DFT results

When aqueous [Hf(H3SiO4)2(OH)2(H2O)2] (octahedral, singlet, ligand bound by 2 O, protonated at O ×6; ligand, in any protonation state: silicate) is calculated with B3LYP-D4/C-PCM with no outer waters, the shortest Hf–O(ligand) bond length is 2.033 Å, the longest bond length from Hf to the ligand's O is 2.068 Å, the length of the shortest Hf–OH bond is 2.014 Å, the longest Hf–OH bond is 2.038 Å and the Hf–O(H2O) bond length is 2.300 Å.